Simulation summary

PBEsol predicts that tetragonal Y<sub>2</sub>Pt<sub>4</sub>InGa<sub>3</sub> in P-4m2 has an average DOS within approximately ±0.4 eV of the Fermi level of 0.484 states/eV per atom.

r2SCAN gives the point defect Co<sub>In</sub> (3-fold site) in rhombohedral In<sub>3</sub>Se<sub>4</sub> in R-3m (1 in 12) an average DOS within approximately ±0.4 eV of the Fermi level of 0.177 states/eV per atom, a near-E<sub>F</sub> spin polarization of -15.65 %, a M<sub>tot</sub> per cell of 2.728 Bohr magnetons and a maximum spin magnetic moment on a single atom of 2.413 Bohr magnetons.

r2SCAN predicts that NaSr2Ta3O9 in P-3m1 has a cell length a of 5.663 Å and a lattice parameter c of 6.933 Å.

r2SCAN predicts that Ga substituting for Ti in CaTiSb2 in R-3m (1 in 7) has a cell length a of 4.128 Å, a lattice parameter c of 21.68 Å, an average distance from the dopant site to its 6 nearest neighbors of 2.892 Å and a relative change in volume per atom of 1.211 %.